DFT results

| Formula | System | Method | Remark | log10 proton hopping rate [s⁻¹], lowest-Ea jump to a neighboring O, charge +1, 100 °C | log10 proton hopping rate [s⁻¹], lowest-Ea jump to a neighboring O, charge +1, 250 °C | log10 proton hopping rate [s⁻¹], lowest-Ea jump to a neighboring O, charge +1, 400 °C |
|---|---|---|---|---|---|---|
| interstitial H in non-crystalline Sn-Zn oxide of metal ratio Sn:Zn = 2:1 | per-site values, averaged | HISS + transition-state theory with r²SCAN prefactors | a learned potential made the glass; not checked against measurements | 5.1 | 7.4 | 8.6 |